First-principles data

r2SCAN+rVV10 gives C10H12CdN10O12 (space group P-1) an electron DOS mass m_de of 11 m_0, a conduction-band effective DOS at 300 K of 8.7e+20 cm⁻³, an E_CB2 − E_CB1 of 0.02 eV, a hole effective mass of 4.6 m_0, a hole DOS mass m_dh of 7.1 m_0 and a valence band effective density of states N_v at 300 K of 4.8e+20 cm⁻³.